First-principles data

formula	symmetry	system	functional	result
Mo₃WSSe₇	#156	pressure: 3 GPa	r2SCAN+D3(BJ)	lowest q = 0 optical phonon frequency ν_opt (minus sign if imaginary) 23.44 cm-1
Mo₂CaBaO₈	#82	-	MS-PBEl	volume 15.6 Å³/atom